Calculated properties

crystal; space group; theory; bulk modulus K [GPa]
Hf3Sb2O9; C2; DFT (r2SCAN); 149